DFT results

Task: estimate the r²SCAN result for orthorhombic ordered Mg0.25Zn0.75O (110) in Pmn2_1 (ZnO termination above ZnO, ZnO and MgO, from the bulk band edges).
Answer: electron affinity 4.50 eV

Task: estimate the r²SCAN result for the (010) surface of monoclinic calcium niobium fluoride (CaNbF7) in P2_1/m (F termination above F and CaNbF3, from the bulk band edges).
Answer: electron affinity 4.84 eV

Task: estimate the r²SCAN+U result for monoclinic manganese(II) metasilicate (010) in C2/c (MnO2 termination above Mn, from the bulk band edges).
Answer: electron affinity 2.68 eV

Task: estimate the HSE result for monoclinic gallium metaphosphate (010) in P2_1/c (O termination above PO, from the bulk band edges).
Answer: electron affinity 3.28 eV